Simulation summary

At the PBEsol level, TiZrCN (P4/mmm) shows a θD from elastic constants of 809.2 K.

At the LDA level, tetragonal Hf4AlGe (I422, No. 97) (remark: doubtful: it includes the strain energy of another functional's geometry) shows an alloy formation enthalpy from the I4/mcm parent compounds Hf2Ge and Hf2Al of -19.68 meV per atom.